First-principles data

| crystal | case | method | remark | result |
|---|---|---|---|---|
| clean W(110) | tetrakis(dimethylamido)hafnium adsorbed on a full inhibitor layer of (tert-butyl)(dimethylamino)dimethylsilane (bound by SiMe2(tBu)(NMe2) → SiC8H20N* + ½ H2; 2.0 per nm²), less one molecule per cell,, surface cell area 1.48 nm² | transition-state theory on optB88-vdW//r2SCAN+rVV10 | not checked against measurements; with estimated vibrations | 150 °C rate constant for desorption as the intact molecule, as log10(k/s⁻¹) 11.1 |
| amorphous Si3N4 with 4.3 NH2 and 4.3 NH per nm² | HfCl4 adsorbed on a full inhibitor layer of octylphosphonic acid (bound by OctPO3H2 + NH2* → PC8H18O3* + NH3; 4.3 per nm²), less one molecule per cell,, 1.16 nm² cell | transition-state theory on HSE06-D3(BJ)//r2SCAN+rVV10 | not checked against measurements; one patch of a glass that a learned potential made; the reference layer relaxed to a lower form; the slab has a lower form; with estimated vibrations | 150 °C rate constant for desorption as the intact molecule, as log10(k/s⁻¹) 12.8 |
| (101) face of α-cristobalite (SiO2) bearing 4.9 single silanol groups per square nanometer | Mo(CO)6 adsorbed, surface cell area 1.63 nm² | transition-state theory on rev-vdW-DF2//r2SCAN+rVV10 | not checked against measurements | 150 °C rate constant for desorption as the intact molecule, as log10(k/s⁻¹) 12.9 |
| Ru(0001), with a quarter layer of O in hcp hollows (2×2) | bis(ethylcyclopentadienyl)ruthenium adsorbed on a full inhibitor layer of aniline (bound by aniline → C6H6N* + ½ H2; 4.0 per nm²), 1.76 nm² cell | transition-state theory on rev-vdW-DF2//r2SCAN+rVV10 | not checked against measurements; with estimated vibrations | 150 °C rate constant for desorption as the intact molecule, as log10(k/s⁻¹) 12.4 |
| amorphous TiO2 at an OH density of 4.1 nm⁻², with the O-Ru(C5H5)* product of RuCp2 + O-H* → O-Ru(C5H5)* + CpH | H2 adsorbed, surface cell area 1.46 nm² | transition-state theory on rev-vdW-DF2//r2SCAN+rVV10 | not checked against measurements; includes a rearrangement of the surface; one patch of a glass that a learned potential made | 150 °C rate constant for desorption as the intact molecule, as log10(k/s⁻¹) 12.6 |
| pristine TiN(100) | tricarbonyl(trimethylenemethane)ruthenium adsorbed on a full inhibitor layer of 2,2,6,6-tetramethyl-3,5-heptanedione (enol) (bound by Hthd → C11H19O2* + ½ H2; 1.7 per nm²), surface cell area 1.78 nm² | transition-state theory on optB88-vdW//r2SCAN+rVV10 | not checked against measurements; with estimated vibrations | 150 °C rate constant for desorption as the intact molecule, as log10(k/s⁻¹) 11.2; 250 °C rate constant for desorption as the intact molecule, as log10(k/s⁻¹) 12.5 |
| clean Cu(111) | bis(ethylcyclopentadienyl)ruthenium adsorbed on a full inhibitor layer of butyltrihydroxysilane (bound by Si(nBu)(OH)3 → SiC4H11O3* + ½ H2; 5.4 per nm²), less one molecule per cell,, surface cell area 1.48 nm² | transition-state theory on optB88-vdW//r2SCAN+rVV10 | not checked against measurements; the reference layer relaxed to a lower form; with estimated vibrations | 150 °C rate constant for desorption as the intact molecule, as log10(k/s⁻¹) 10.4; 250 °C rate constant for desorption as the intact molecule, as log10(k/s⁻¹) 11.9; 350 °C rate constant for desorption as the intact molecule, as log10(k/s⁻¹) 12.9 |
| Si0.5Ge0.5(100), with OH on each dimer's Si and H on its Ge, on alternate sides of the row | tricarbonyl(trimethylenemethane)ruthenium adsorbed on a full inhibitor layer of (dimethylamino)trimethylsilane (bound by SiMe3(NMe2) + H* → SiC3H9* + C2H7N; 3.3 per nm²), less one molecule per cell,, 1.22 nm² cell | transition-state theory on HSE06-D3(BJ)//r2SCAN+rVV10 | not checked against measurements; one random arrangement of the alloy; with estimated vibrations | 150 °C rate constant for desorption as the intact molecule, as log10(k/s⁻¹) 11.9; 250 °C rate constant for desorption as the intact molecule, as log10(k/s⁻¹) 13.0 |